CeRh2P2 in P4/nmm, (100) surface, 8.2 Å film by WC -> work function 3.99 eV
B2 CoGa in Pm-3m, (110) surface, 6.1 Å film by PBEsol -> work function 4.89 eV
CoB in Pnma, (001) surface, 7.8 Å film by LDA -> work function 5.26 eV
Ta3CN2 (010) surface in Imm2, 4.5-Å-thick slab by r2SCAN -> work function 4.69 eV
TiNbSi4 (110) surface in F222, 6.2-Å-thick slab by PBEsol -> work function 4.24 eV
PtNiCu2 (110) surface in Pmm2, 4.2-Å-thick slab by PBE -> work function 5.30 eV
In2SbI, substitutional selenium impurity at the iodine site in a sheet, dopant: Se, 11.1% by PBE (remark: doubtful) -> work function 4.80 eV
CoNiSi4 (101) surface in P4/mmm, 12.3-Å-thick slab by PBEsol -> work function 4.93 eV
Hf3Ge2 (100) surface in P4/mbm, 3.6-Å-thick slab by PBE -> work function 3.90 eV
NiCuAl in Imm2, (100) surface, 4.1 Å film by LDA -> work function 4.25 eV
MoPt2-type VNi2 (100) surface, 3.7-Å-thick slab by r2SCAN -> work function 4.49 eV
MgLu (11-20) surface in P-6m2, 6.5-Å-thick slab by PBEsol -> work function 3.23 eV
ZrSnS2Te2, atomically thin sheet by HSE03 (remark: doubtful: this k-mesh is coarse for a metal) -> work function 5.53 eV
ZrTi3N4 in C2/m, (010) surface, 4.6 Å film by PBEsol -> work function 3.15 eV
HfTi2C3 (10-10) surface in P-3m1, 10.9-Å-thick slab by revPBE -> work function 3.45 eV
TaNbN2 (11-20) surface in P-6m2, 8.8-Å-thick slab by r2SCAN -> work function 4.38 eV
Fe2Co2PtNi (010) surface in Amm2, 7.3-Å-thick slab by r2SCAN -> work function 4.61 eV
Ti2Sn (11-20) surface in P63/mmc, 9.4-Å-thick slab by PBE -> work function 3.98 eV
ScYN2 in P4/mmm, (110) surface, 9.4 Å film by vdW-DF-C09 -> work function 3.00 eV
Ba2P in R-3m, (10-11) surface, 7.8 Å film by MS2 -> work function 2.04 eV
IrPtGeSi (010) surface in Pmn21, 11.0-Å-thick slab by LDA -> work function 4.86 eV
TaSiC2 (11-20) surface in P63mc, 4.8-Å-thick slab by PBE -> work function 4.17 eV
Ta2GeTe in Imm2, (010) surface, 7.2 Å film by PBEsol -> work function 4.38 eV
FeSi-type PtAl (001) surface, 9.7-Å-thick slab by r2SCAN -> work function 4.55 eV